First-principles data

Calculations on an ordered monolayer of the thiol C7H8S (R-SH → RS* + H*, R = benzyl, H* on a surface anion) on bare Cu2O(111) with BEEF-vdW on rev-vdW-DF2 geometries (remark: not checked against measurements; a non-stoichiometric surface may be more stable; a small difference, which magnifies errors; at one density or more, the molecules pull a cation off the surface, and may etch it; at one density or more, includes a rearrangement of the surface) yield an incremental reaction energy per added molecule (3.23 → 4.84 nm⁻², negative if exothermic) of -1.3 eV. With ωB97M-V//r²SCAN+rVV10, we obtain for the reaction O-H* + O-GaEt2* → (O)2GaEt* + C2H6 (later ligand exchange; following O-H* + GaEt3 → O-GaEt2* + C2H6; the grafted Ga is bonded to one O and one OH of the surface) on (0001)-oriented α-Al₂O₃ with a hydroxylated surface, 15.3 bridge-bonded OH per nm² (lateral cell area of 1.37 nm²) (remark: r2SCAN+rVV10 missed its lab check on barriers) an activation energy barrier (Ea) of 1.24 eV and an Eb,rev referenced to the adsorbed products of 1.76 eV. With LDA on r²SCAN+rVV10 geometries, we obtain for a freestanding HfO₂ membrane with (101) faces and 6 cation layers, derived from the tetragonal P42/nmc polymorph (Miller indices based on a 3.6 × 3.6 × 5.2 Å unit cell, unpassivated, 2 Sc_Hf + 1 V_O per 45 Å² cell, Sc in the first subsurface cation layer) (remark: the same calculation in r2SCAN+rVV10 missed its lab check; the doped film is only metastable; includes the doped film's leaving its phase with the dopants in the middle) a segregation energy from the film's middle (negative if favorable) of -0.003 eV per Sc. Calculations on the reaction 2 RuCp2(g) + 3 SiHCl3(g) + 13 H2(g) → Ru2Si3(s) + 10 C2H4(g) + 9 HCl(g) with ωB97M-V with measured sublimation enthalpies and rev-vdW-DF2's formation energy of the solid (remark: this method missed its lab check) yield a reaction enthalpy at 298 K of 3.85 eV. Calculations on the gas-phase dissociative ionization e⁻ + EtCHO → CH2CH2CHO⁺ (much stretched) + H + 2 e⁻ (parent molecule: propanal) with PBE0-D3(BJ)//ωB97X-D3(BJ) (remark: DFT may falsely share the charge between the ion's pieces) yield a thermochemical onset at 0 K of 12.40 eV. With ωB97M-V//r²SCAN+rVV10, we obtain for bis(tert-butylimido)bis(dimethylamido)molybdenum adsorbed on a full inhibitor layer of bis(dimethylamino)dimethylsilane (bound by SiMe2(NMe2)2 + H* → SiC4H12N* + C2H7N; 2.1 per nm²) on amorphous SiO₂ film surface with an areal OH density of 4.1/nm² (slab cell with a surface area of 1.45 nm²) (remark: not checked against measurements; one patch of a glass that a learned potential made; the slab has a lower form) a molecular E_ads, negative for exothermic adsorption of -0.90 eV. Calculations on adsorbed layer of Si atoms on W(110) (lateral cell area: 1.14 nm²) with optB88-vdW//rev-vdW-DF2 yield a mean energy of formation per adsorbate from SiH₄(g) and H₂(g) at 0.9 per nm² of -1.16 eV, a mean energy of formation per adsorbate from SiH₄(g) and H₂(g) at 2.6 per nm² of -1.22 eV, a mean energy of formation per adsorbate from SiH₄(g) and H₂(g) at 5.3 per nm² of -1.14 eV, a mean energy of formation per adsorbate from SiH₄(g) and H₂(g) at 10.5 per nm² of -0.96 eV, a mean energy of formation per adsorbate from SiH₄(g) and H₂(g) at 14.1 per nm² of -0.83 eV and a mean energy of formation per adsorbate from SiH₄(g) and H₂(g) at 16.7 per nm² of -0.69 eV. With r2SCAN, we obtain for a Zn atom (bonded to 5 O; 2.66 Å from the defect) at interstitial H (charge +1; as a hydroxyl; nearest metals Ga at 2.5 Å, Zn at 2.5 Å, Zn at 2.7 Å, Ga at 2.8 Å and Ga at 3.0 Å) in amorphous InGaZnO4 (remark: not checked against measurements; a learned potential made the glass; includes a lasting rearrangement of the glass; without the cell's charged background, about 0.2 eV higher per unit of positive charge; with the core hole its sign may differ) a Zn 1s binding energy shift in the initial-state approximation, relative to the Zn mean in the pristine film of -0.23 eV and an initial-state contribution to the Zn 1s binding energy shift, referenced to the same atom with no defect present of 0.18 eV. With r2SCAN, we obtain for an In atom (bonded to 6 O; to 5 O without the defect; 3.82 Å from the defect) at an O vacancy holding one H (charge -1; as H on metal; the missing O was bonded to 1 In, 1 Ga and 1 Zn; nearest metals Zn at 1.9 Å, In at 2.2 Å, Ga at 2.4 Å, Ga at 3.0 Å and Ga at 3.4 Å) in amorphous mixed oxide of indium, gallium and zinc in the atomic proportions 2:1:1 (remark: such values missed their lab check, which had only other elements; a learned potential made the glass; metals trap two of the electrons, and in HSE06 such forms are almost never as stable as charge +1; includes a lasting rearrangement of the glass) an indium-115 quadrupolar coupling C_Q of 258 MHz and an asymmetry parameter of the nuclear quadrupole interaction of 0.49. With harmonic transition-state theory on rev-vdW-DF2, we obtain for the reaction CH3Cl* → CH3* + Cl* on Si-terminated IrSi(011) (axes b < a < c) (remark: this method missed its lab check on barriers) a log₁₀ of the forward rate constant kf (s⁻¹) at 200 °C of 5.5, a log₁₀ of the forward rate constant kf (s⁻¹) at 300 °C of 6.7, a log₁₀ of the forward rate constant kf (s⁻¹) at 400 °C of 7.6, a log10 of the reverse reaction rate per site in s⁻¹ at unit coverages and 300 °C of -10.2 and a log10 of the reactive sticking probability at 300 °C of -4.3. With ωB97M-V//ωB97X-D3(BJ), we obtain for the gas-phase ion-pair formation e⁻ + C5Me5H → C10H15⁺ (SMILES [CH2]C1=C(C)C(C)C(C)=C1C) + H⁻ + e⁻ (parent molecule: pentamethylcyclopentadiene) (remark: not checked against measurements) a thermochemical onset at 0 K of 9.51 eV. Calculations on the C-F pair (C_O–F_O) in monoclinic HfO₂ (q = -1, 4-fold and 3-fold coordinated O sites, host O–Hf bond lengths 2.14–2.25 Å and 2.04–2.14 Å, respectively) with r2SCAN (remark: such values missed their lab check, which had only other elements; the frozen core may make Hf's shifts 10 to 20% too large) yield an initial-state Hf 4f core-level binding energy shift relative to the pristine crystal for an atom 1.7 Å from the defect center of -0.62 eV, an initial-state Hf 4f core-level binding energy shift relative to the pristine crystal for an atom 1.8 Å from the defect center of -0.74 eV, an initial-state Hf 4f core-level binding energy shift relative to the pristine crystal for an atom 2.7 Å from the defect center of -0.77 eV, an initial-state Hf 4f core-level binding energy shift relative to the pristine crystal for an atom 3.1 Å from the defect center of -0.79 eV and an initial-state Hf 4f core-level binding energy shift relative to the pristine crystal for an atom 3.3 Å from the defect center of -0.02 eV.